{"formula": "cubic yttrium(III) oxide", "sg": "Ia-3, no. 206", "case": "point defect Bi_{Y}, charge +1, spin 1/2, on the Y site with 6 O at a mean 2.28 Å, about S6 symmetry, nucleus: Y with 6 O at 2.24 to 2.33 Å, 4.03 Å from the atom with the most spin, mean of 6 alike", "xc": "PBEsol on HSE06 geometries", "remark": "this charge is never the stable one; the isotropic part lacks core polarization", "⁸⁹Y isotropic hyperfine coupling constant [MHz]": -1.38, "⁸⁹Y uniaxial hyperfine constant (A∥ − a_iso)/2 [MHz]": -0.36}